Simulation summary

[HSE06] orthorhombic thallium aluminum oxide TlAlO₃ (Pnma, No. 62): calculated minimum direct band gap = 2.06 eV
[HSE06] triclinic Y₄Si₃H₄Br₄F₁₀ (P-1, No. 2): calculated minimum direct band gap = 4.69 eV, bandgap calculated with spin–orbit coupling (SOC) = 4.57 eV